First-principles data

Ti3Ru (space group P4/mmm, No. 123); BEEF-vdW; density of states N(E) averaged over approximately EF ± 0.2 eV 1.327 states/eV per atom; average vF 2.765 10⁵ m/s; Drude ħω_p (rms average over x, y and z) 4.535 eV; ħω_p,ab 4.847 eV; bare c-axis plasma frequency ωp,c 3.835 eV; direction-averaged ρλ 8.098 10⁻¹⁶ Ω m²